r2SCAN on HSE06 geometries gives interstitial hydrogen complexed with a vacancy on the nitrogen sublattice in h-BN (P63/mmc, no. 194) (at the measured lattice, charge -1, spin 1/2, about Cs symmetry, nucleus: B with 3 N at 1.42 to 1.43 Å, 2.39 Å from the atom with the most spin) a nuclear quadrupole coupling constant of ¹¹B of 3.63 MHz and a net spin within the atom's Voronoi cell of 0.051 electrons.